Task: estimate the r²SCAN+SOC result for the (1 1 1) surface of ordered W0.5Mo0.5 (Fd-3m, cubic) (14.5 Å film).
Answer: calculated band gap 0.00 eV

Task: estimate the DFT-r2SCAN result for Eu2PI (R-3m).
Answer: net moment 3.50 μB per atom

Q: What does DFT-HSE06 give for the (11-20) surface of YTlGeBr6 (P312, trigonal) (14.4 Å film)?
A: The electron affinity is 2.81 eV.

Q: What does DFT-HSE06 give for Pb substituting for Si in A15 V3Si (Pm-3n) (25% Pb)?
A: The density of states within about 0.4 eV of the Fermi level is 0.730 states/eV per atom.

Q: What does r²SCANh give for thortveitite-type scandium digermanate?
A: The calculated widest gap near the Fermi level is 6.138 eV and the calculated gap between filled and empty levels is 6.138 eV.

Q: What does DFT-r2SCAN give for the (1 1 0) surface of FePt4Pd4 (I4/mmm, tetragonal) (17.4 Å film)?
A: The net moment is 0.70 μB per atom.

Task: estimate the SevenNet-l3i5 (machine-learned potential) result for neutral interstitial gold (Au_i) in CaAu2 (Imma, orthorhombic) (24-atom cell, Ca-rich).
Answer: defect formation energy 1.39 eV

Task: estimate the DFT-PBEsol result for a neutral barium monovacancy (V_Ba) (site 1 of 2) in Ba3SiO (Imma, orthorhombic) (30-atom cell, from the pure elements).
Answer: defect formation energy 1.91 eV

Q: What does DFT-r2SCAN give for V4Mo5 (I4/mmm)?
A: The lattice constant a is 9.207 Å, the lattice constant c is 3.074 Å, the density is 8.712 g/cm³, the mean distance to the nearest neighbour is 2.644 Å and the shortest distance between two atoms is 2.644 Å.

Task: estimate the AM05 result for rhodium substituting for palladium (Rh_Pd) (4-fold site) in dipalladium silicide (Pd2Si) (P31m, trigonal) (1 in 18) (remark: doubtful: it includes the strain energy of another functional's geometry).
Answer: substitution energy -0.05 eV

Task: estimate the DFT-HSE06 result for the (1 1 1) surface of Sc6Sn2O (Fm-3m, cubic) (15.3 Å film).
Answer: calculated band gap 0.00 eV

Task: estimate the DFT-PBEsol result for iron substituting for cobalt (Fe_Co) (site 1 of 2) in MoCo3 (I4/mmm, tetragonal) (4.17% Fe).
Answer: density of states within about 0.4 eV of the Fermi level 1.135 states/eV per atom, spin polarisation near the Fermi level -14.15 %, net spin moment of the cell 13.67 μB and largest spin moment on one atom 1.758 μB

Task: estimate the HLE16 result for the (0001) surface of RbMo3Se3 (P63/m) (8.9 Å film).
Answer: electron affinity 5.05 eV

Task: estimate the DFT-r2SCAN result for a neutral C interstitial in Ca2Rh3Ni (R-3m) (24-atom cell).
Answer: largest shift of a host atom 0.311 Å

Q: What does DFT (LDA) give for TiNbO4 (I41md)?
A: The density of states within about 0.4 eV of the Fermi level is 0.572 states/eV per atom.

Q: What does PBEsol+SOC give for the (001) surface of Ni2PtF8 (C2/m) (4.2 Å film) (remark: not the ground state; doubtful: it includes the strain energy of another functional's geometry)?
A: The surface energy is 0.15 J/m².